Crystal; Space group; System; Functional; Result; lab value
W3Pb; Pm-3n; +1.5% biaxial strain in the (111) plane; r²SCAN; "lattice constant a 5.197 Å; density 17.96 g/cm³; mean distance to the nearest neighbour 2.673 Å; shortest distance from Pb to its first shell of neighbours 2.894 Å; longest distance from Pb to its first shell of neighbours 2.916 Å; strain normal to the (111) plane -1.784 %"; -
A15 Mo3Al; Pm-3n; +1.5% biaxial strain in the (111) plane; r²SCAN; "lattice constant a 4.980 Å; density 8.471 g/cm³; mean distance to the nearest neighbour 2.559 Å; shortest distance from Mo to its first shell of neighbours 2.490 Å; longest distance from Mo to its first shell of neighbours 3.085 Å; strain normal to the (111) plane -1.240 %"; "unstrained Mo3Al (A15, Pm-3n): a = 4.95 Å; unstrained Mo3Al (Pm-3n): density = 8.619 g/cm³ (X-ray)"
GaMn6Ge; P-6m2, no. 187; -; r²SCAN; "lattice constant a 5.460 Å; lattice constant c 4.410 Å; density 6.883 g/cm³; mean distance to the nearest neighbour 2.698 Å"; -
Bi3PtNi; P2_1/m, no. 11; -; r²SCAN; "lattice constant a 7.578 Å; lattice constant b 4.087 Å; lattice constant c 7.633 Å; density 12.44 g/cm³; mean distance to the nearest neighbour 2.739 Å; β of the conventional cell 96.09 °"; -